DFT results

c-In$_{2}$O$_{3}$, gallium–nitrogen defect pair (Ga$_{In}$–N$_{O}$), charge +3, spin 1, on the In site with 6 O at a mean 2.19 Å, about C1 symmetry, nucleus: In with 5 O at 2.09 to 2.17 Å, 2.87 Å from the atom with the most spin
functional: DD-PBE0 on HSE06 geometries
remark: the ground state is unsure
quadrupole coupling eQVzz/h of ¹¹⁵In: 237 MHz
net spin on the atom (in its Voronoi cell): 0.010 electrons